Calculated properties

1. CsCl-type caesium bromide (Pm-3m, No. 221): PET-OMat-S (machine-learned potential) volume 42.4 Å³/atom
2. monoclinic TiPtSiGe (P21, No. 4), 2 + 2 superlattice: PBEsol formation energy -0.60 eV/atom
3. trigonal Ga2NP (P3m1, No. 156): revPBE density of states within about 0.4 eV of the Fermi level 0.071 states/eV per atom
4. hexagonal Ag2MnCoO4 (P-6m2, No. 187), 2 + 2 superlattice: PET-OMat-S (machine-learned potential) volume 12.0 Å³/atom
5. triclinic ordered GaAlSe1.5S1.5 (P1, No. 1), 2 + 2 superlattice: WC (remark: doubtful: it includes the strain energy of another functional's geometry) formation energy -0.80 eV/atom
6. matlockite-type BaFI (P4/nmm, No. 129): LDA theoretical band gap 3.88 eV
7. bismuth trisulfide, ultrathin sheet, two layers, turned 180°, S over Bi: r2SCAN+D3(BJ) binding energy of the two layers 0.294 J/m²
8. VTeSe, sheet, two layers, parallel, Se over a hollow: PBE largest spin moment on one atom 0.865 μB
9. monoclinic ordered Si0.5Ge0.5Te0.5S1.5 (P2, No. 3), 2 + 2 superlattice: PET-MAD-S 1.6+D3(BJ) (machine-learned potential) bulk modulus 27 GPa
10. CuAgPdSn (P21), 2 + 2 superlattice: PBEsol formation energy -0.20 eV/atom
11. KNbO3 (Pm-3m): LDA theoretical band gap 1.55 eV
12. dibismuth tritelluride, ultrathin sheet, two layers, turned 180°, Te over Te: PBE+D3(BJ) electron affinity 4.31 eV